{"formula": "Rb2Pb2O3", "sg": "I213", "xc": "HSEsol", "mean atomic volume [A^3/atom]": 23}
{"formula": "NaBaI3", "sg": "P21/c", "xc": "r2SCAN+rVV10", "mean atomic volume [A^3/atom]": 44}